| formula | symmetry | theory | result |
|---|---|---|---|
| monoclinic Sc$_6$CSe$_3$ | P2$_1$/c, monoclinic | r²SCAN | orbital-resolved DOS at E$_F$ for Sc 3d (eV⁻¹ per Sc atom) 0.91; orbital-resolved DOS at E$_F$ for C 2p (eV⁻¹ per C atom) 0.12; orbital-resolved DOS at E$_F$ for Se 4p (eV⁻¹ per Se atom) 0.067 |
| orthorhombic Gd$_2$YCuAl$_3$Si$_2$ | Amm2, orthorhombic | r²SCAN | orbital-resolved DOS at E$_F$ for Gd 5d (eV⁻¹ per Gd atom) 0.59; orbital-resolved DOS at E$_F$ for Gd 4f (eV⁻¹ per Gd atom) 0.037; orbital-resolved DOS at E$_F$ for Y 4d (eV⁻¹ per Y atom) 0.58; orbital-resolved DOS at E$_F$ for Cu 3d (eV⁻¹ per Cu atom) 0.16; orbital-resolved DOS at E$_F$ for Al 3p (eV⁻¹ per Al atom) 0.23; orbital-resolved DOS at E$_F$ for Si 3p (eV⁻¹ per Si atom) 0.28 |
| orthorhombic HfFeAl$_4$ | Pmma, orthorhombic | r²SCAN | orbital-resolved DOS at E$_F$ for Hf 5d (eV⁻¹ per Hf atom) 0.76; orbital-resolved DOS at E$_F$ for Fe 3d (eV⁻¹ per Fe atom) 0.62; orbital-resolved DOS at E$_F$ for Al 3p (eV⁻¹ per Al atom) 0.12 |
| La2AuSb4 | P-4m2 | r²SCAN+rVV10 | orbital-resolved DOS at E$_F$ for La 5d (eV⁻¹ per La atom) 0.28; orbital-resolved DOS at E$_F$ for La 4f (eV⁻¹ per La atom) 0.10; orbital-resolved DOS at E$_F$ for Au 5d (eV⁻¹ per Au atom) 0.13; orbital-resolved DOS at E$_F$ for Sb 5s (eV⁻¹ per Sb atom) 0.028; orbital-resolved DOS at E$_F$ for Sb 5p (eV⁻¹ per Sb atom) 0.46 |
| orthorhombic NbNi$_2$TeSe | Pnma, orthorhombic | r²SCAN+rVV10 | orbital-resolved DOS at E$_F$ for Ni 3d (eV⁻¹ per Ni atom) 0.70; orbital-resolved DOS at E$_F$ for Nb 4d (eV⁻¹ per Nb atom) 0.79; orbital-resolved DOS at E$_F$ for Te 5s (eV⁻¹ per Te atom) 0.010; orbital-resolved DOS at E$_F$ for Te 5p (eV⁻¹ per Te atom) 0.33; orbital-resolved DOS at E$_F$ for Se 4p (eV⁻¹ per Se atom) 0.24 |
| orthorhombic Ag$_4$Au$_2$Ga | Cmmm, orthorhombic | r²SCAN | orbital-resolved DOS at E$_F$ for Ag 4d (eV⁻¹ per Ag atom) 0.046; orbital-resolved DOS at E$_F$ for Au 5d (eV⁻¹ per Au atom) 0.084; orbital-resolved DOS at E$_F$ for Ga 4s (eV⁻¹ per Ga atom) 0.060; orbital-resolved DOS at E$_F$ for Ga 4p (eV⁻¹ per Ga atom) 0.62 |
| tetragonal La$_2$Ir$_4$Ga$_3$Ge | P$\bar{4}$m2, tetragonal | r²SCAN | orbital-resolved DOS at E$_F$ for Ge 4p (eV⁻¹ per Ge atom) 0.66 |
| tetragonal Ru$_2$AlSn | P4/mmm, tetragonal | r²SCAN | orbital-resolved DOS at E$_F$ for Ru 4d (eV⁻¹ per Ru atom) 0.50; orbital-resolved DOS at E$_F$ for Al 3p (eV⁻¹ per Al atom) 0.099; orbital-resolved DOS at E$_F$ for Sn 5s (eV⁻¹ per Sn atom) 0.004; orbital-resolved DOS at E$_F$ for Sn 5p (eV⁻¹ per Sn atom) 0.093 |
| monoclinic Sr$_2$Ca$_3$Rh$_2$ | C2/m, monoclinic | r²SCAN | orbital-resolved DOS at E$_F$ for Sr 4d (eV⁻¹ per Sr atom) 0.52; orbital-resolved DOS at E$_F$ for Ca 3d (eV⁻¹ per Ca atom) 0.31; orbital-resolved DOS at E$_F$ for Rh 4d (eV⁻¹ per Rh atom) 0.27 |
| monoclinic Sc$_2$Zr$_3$Si$_4$ | P2$_1$/c, monoclinic | r²SCAN | orbital-resolved DOS at E$_F$ for Sc 3d (eV⁻¹ per Sc atom) 0.80; orbital-resolved DOS at E$_F$ for Zr 4d (eV⁻¹ per Zr atom) 0.95; orbital-resolved DOS at E$_F$ for Si 3p (eV⁻¹ per Si atom) 0.12 |
| tetragonal Pt$_7$ZnBi$_2$P$_2$ | I4/mmm, tetragonal | r²SCAN | orbital-resolved DOS at E$_F$ for Pt 5d (eV⁻¹ per Pt atom) 0.37; orbital-resolved DOS at E$_F$ for Zn 3d (eV⁻¹ per Zn atom) 0.022; orbital-resolved DOS at E$_F$ for Bi 6s (eV⁻¹ per Bi atom) 0.050; orbital-resolved DOS at E$_F$ for Bi 6p (eV⁻¹ per Bi atom) 0.49; orbital-resolved DOS at E$_F$ for P 3p (eV⁻¹ per P atom) 0.54 |
| monoclinic Cr$_3$RhP$_4$ | Pm, monoclinic | r²SCAN | orbital-resolved DOS at E$_F$ for Cr 3d (eV⁻¹ per Cr atom) 0.79; orbital-resolved DOS at E$_F$ for Rh 4d (eV⁻¹ per Rh atom) 0.47; orbital-resolved DOS at E$_F$ for P 3p (eV⁻¹ per P atom) 0.17 |